orthorhombic AgAlO2 | r2SCAN meta-GGA | shear modulus 32 GPa | modulus of elasticity 88 GPa